DFT results

Formula & Space group & Case & Functional & Formation energy per atom [eV atom⁻¹] \\
\hline
PbMn2Br6 & C2/m & sheet, 1 layer & SevenNet-0+D3(BJ) (machine-learned potential) & -1.02 \\
CaBi$_{2}$O$_{6}$ (calcium bismuth oxide) & P-31m & - & r2SCAN & -1.48 \\
Co$_{2}$Ge$_{4}$NbNi$_{2}$W$_{3}$ & Pm & - & HSE06 & -0.05 \\
FeRhCo$_{2}$ intermetallic & I-4m2 & - & PET-OMat-S (machine-learned potential) & 0.03 \\